Formula & Symmetry & System & Method & Result \\
\hline
ordered In0.8Al0.2P0.6As0.4 & R3m, #160 & -2.4% biaxial strain in the (0001) plane & MACE-MPA-0 (machine-learned potential) & strain-induced change in total energy 13.01 meV/atom; mean in-plane stress (negative in compression) -3.372 GPa \\
NbNO & I4_1md, #109 & +2% uniaxial strain along [110] & GGA-PBE & strain-induced change in total energy 2.879 meV/atom; applied uniaxial stress (σ > 0 for tension) 3.536 GPa \\
ordered In0.5Al0.5Sb & P3m1, #156 & -1% biaxial strain in the (0001) plane & RPBE & strain-induced change in total energy 2.054 meV/atom; mean in-plane stress (negative in compression) -0.966 GPa \\
Hf3ZrO8 & I-42m & +3% uniaxial strain along [001] & PET-MAD-S 1.6 (machine-learned potential) & strain-induced change in total energy 8.708 meV/atom; applied uniaxial stress (σ > 0 for tension) 7.832 GPa \\
RhSn & P213 & +1% uniaxial strain along [110], other dimensions held & PET-MAD-S 1.6 (machine-learned potential) & strain-induced change in total energy 1.113 meV/atom; applied uniaxial stress (σ > 0 for tension) 2.017 GPa \\
Ti6CN5 & P2/m & +2.4% biaxial strain in the (001) plane & CHGNet 0.3.0 (machine-learned potential) & strain-induced change in total energy 10.14 meV/atom; mean in-plane stress (negative in compression) 7.002 GPa \\
Ti3Nb2C2N3 & Imm2, #44 & -2.25% biaxial strain in the (001) plane & MACE-MPA-0 (machine-learned potential) & strain-induced change in total energy 19.66 meV/atom; mean in-plane stress (negative in compression) -14.08 GPa \\
layered perovskite Li2SrTa2O7 & I4/mmm, #139 & +2.4% biaxial strain in the (001) plane & LDA & strain-induced change in total energy 15.85 meV/atom; mean in-plane stress (negative in compression) 9.180 GPa \\